Computed values

With revTPSS, we obtain for TaTi (P-6m2) (1 + 1 superlattice) a DOS within ~0.4 eV of EF of 1.437 states/eV per atom. Calculations on LuBiO₄ (#15) with PBEsol (remark: doubtful) yield a mean high-frequency relative permittivity of 7.374 and a mean long-wavelength refractive index of 2.716. With LAK, we obtain for PdNiGe (#129) a DOS within ~0.4 eV of EF of 0.204 states/eV per atom. Calculations on ZrMnZn3Cu (R3m) with r2SCAN yield a DOS within ~0.4 eV of EF of 0.568 states/eV per atom, a spin polarization ratio near the Fermi energy of -76.44 % and a max. atomic spin moment ms of 3.612 Bohr magnetons.